Calculations on the reaction Ti(N(CH3)2)2Cl2* → Ti(CH3NCH2)(N(CH3)2)Cl2* + H* on TiN(100) with non-spin-polarized r2SCAN+rVV10//rev-vdW-DF2 in VASP (remark: the same calculation in rev-vdW-DF2 missed its lab check; these minima needn't be the lowest) yield an Ea,fwd (from the adjacent pre-TS minimum) of 1.851 eV and a reverse reaction barrier, Eb,rev, from the minimum reached by downhill relaxation from the TS to the product side of 0.568 eV.
With PBEsol on r2SCAN geometries, we obtain for Sc dopant at an Hf lattice site, cation-plane coherent TB on (111), in HfN in Fm-3m (remark: not checked against measurements) a segregation energy at the site closest to the fault plane (negative = bound) of 0.359 eV and an E_seg at the most stable site near the fault, negative for binding of -0.003 eV.
Calculations on gaseous Mo(NtBu)Cl2 (name: (tert-butylimido)dichloromolybdenum) with G0W0@ωB97X-D3(BJ)//ωB97X-D3(BJ) (remark: not checked against measurements) yield a binding energy of the occupied level numbered 19 from the HOMO, degenerate sets counted once of 23.0 eV, a binding energy of the occupied level numbered 20 from the HOMO, degenerate sets counted once of 23.7 eV, a binding energy of the occupied level numbered 21 from the HOMO, degenerate sets counted once of 24.0 eV and a binding energy of the occupied level numbered 22 from the HOMO, degenerate sets counted once of 27.6 eV.
Calculations on the etch step (*O)3Si(OH) + HF(g) + H2O(g) → (*O)3SiF + H2O(g) + H2O(g) (HF replacing OH, with H2O as the proton's relay) on amorphous SiO2 with 1.4 × 10¹⁴ free OH groups/cm² (at the Si atom initially coordinated to four O atoms at 1.62, 1.63, 1.65 and 1.66 Å, breaking the 1.62 Å bond, 1.45 nm² supercell) with transition-state theory on HSE06-D3(BJ)//r2SCAN+rVV10 with a CCSD(T) cluster correction (remark: r2SCAN+rVV10 missed its lab check on barriers; one patch of a glass that a learned potential made; one site of one small amorphous model; the surface is metastable, as it has a lower form) yield a log10 of the elementary-step rate constant in s⁻¹ from the adsorbed state at T = 25 °C of -1.8, a log10 of the elementary-step rate constant in s⁻¹ from the adsorbed state at T = 250 °C of 3.8 and a log10 of the elementary-step rate constant in s⁻¹ from the adsorbed state at T = 600 °C of 6.7.
With r2SCAN molecular dynamics, we obtain for the recoil ejection of H from the surface of Si(110), with one H on each top Si atom, then modified (added HCl: 4.8 per nm²) (kick along the outward normal to the H atom, which has 1 H-Si bond to the surface and lies 0.81 Å below the highest atom, 1.25 nm² cell at 0 K) (remark: not checked against measurements) an estimated outward kinetic energy of the ejected H atom after a recoil of 4.299 eV of 0.17 eV and an estimated outward kinetic energy of the ejected H atom after a recoil of 5.614 eV of 1.58 eV.
With r2SCAN meta-GGA, we obtain for a complex of an interstitial Be atom and a substitutional Sc impurity at the Ga site in wurtzite GaN (charge +2, atom: Be with 3 N at 1.63 to 1.68 Å and 5 Ga at 2.24 to 2.57 Å, part of the defect) a ground-state partial charge on beryllium from Bader analysis of 1.68 e.
Calculations on lanthanum at the Σ7 (321)[-111] symmetric tilt grain boundary in body-centered cubic molybdenum (one segregated atom for every 0.93 nm² of boundary) with RPBE (remark: only its sign in r2SCAN was checked against measurements) yield a ΔW_sep per solute atom (Rice-Wang), as-cleaved solute site, negative for embrittlement of -1.77 eV.
With r2SCAN+rVV10, we obtain for an F atom (bonded to Xe, and to Hf of the surface) of intact adsorbed XeF2 on hydroxylated monoclinic HfO2(001), with 7.6 bridging OH per nm² (coverage 0.95 per nm²) (remark: at best metastable, as a reacted form is lower) a bonded F–Xe distance of 2.08 Å, an adsorbate–substrate bond distance d(F–Hf) of 2.35 Å and a perpendicular height above the outermost heavy atom of the adsorbate-free substrate of 0.9 Å.
With PBEsol on HSE06 geometries, we obtain for a substitutional Zn impurity at the Ge site in argutite (GeO2) (charge -1, spin 1/2, about D2h symmetry, nucleus: Ge with 6 O at 1.87 to 1.91 Å, 5.32 Å from the atom with the most spin, mean of 4 alike) (remark: not a gapped ground state in this method; the isotropic part lacks core polarization) an a_iso(⁷³Ge) of 0.79 MHz and a uniaxial part (A∥ − A_iso)/2 of the Ge-73 hyperfine tensor of -0.02 MHz.
With HSE06 hybrid DFT, we obtain for Ta on Zr's site in monoclinic ZrO2 in P21/c (charge 0, spin 1/2, about C1 symmetry, nucleus: O with 3 Zr at 2.17 to 2.25 Å and 1 Ta at 2.23 Å, 2.23 Å from the atom with the most spin) a ¹⁷O A_iso of 2.53 MHz, an anisotropic ¹⁷O hyperfine coupling constant b (A∥ = a + 2b) of -1.72 MHz, a nuclear quadrupole coupling constant of ¹⁷O of -1.43 MHz, an asymmetry of the EFG tensor of 0.25, an integrated spin magnetization in the atom's Voronoi volume of 0.026 electrons and a local p-channel spin population (PAW-sphere projection) of -0.001 electrons.
With RPBE ΔSCF on r2SCAN+rVV10 geometries, we obtain for an N atom (in C2H6N; bonded to 2 C, and to 2 Ta of the surface) of the adsorbed product of the step Hf(NMe2)4 → Hf(NMe2)3* + NMe2* on clean Ta(110) (θ = 0.81 nm⁻²) (remark: not checked against measurements; the product may have lower forms) a work-function-corrected N 1s BE shift (adsorbate-free surface Φ added) relative to N bonded to 2 C and Hf in gas-phase TDMAHf of 0.36 eV.
Calculations on the aqueous etch step in which OH⁻ breaks the Si-O bond of the Ga-silicate cluster SiF3-OGa(OH)2(H2O) (3 additional explicit water molecules, 1 M etchant, associative mechanism) with ωB97M-V/SMD//B3LYP-D4 (remark: this method missed its lab check; includes the metal's uptake of water; the metal may hold too few waters; forms with a further bridge, which can be much lower, were left out) yield a ΔEel(separated reactants → reactant complex) of -144.1 kJ/mol, a ΔE‡_el (separated reactants → TS1, Si-O bond formation) of -138.1 kJ/mol, an Eel(INT1, adduct) − Eel(separated reactants) of -147.1 kJ/mol, a ΔE_elec of the H-transfer transition state TS2 vs. separated reactants of -133.2 kJ/mol, an INT2 (adduct) electronic energy relative to infinitely separated reactants of -167.4 kJ/mol and an electronic energy change from the separated reactants to transition state 3 (hydrogen transfer) of -144.5 kJ/mol.